Calculated properties

crystal  symmetry  theory  square-wire resistivity ρ (w = 8 nm, T = 300 K) [μΩ·cm]
Hf2CSe  P63/mmc  PBEsol  41.1
CuSe2  #166  PBEsol  29.2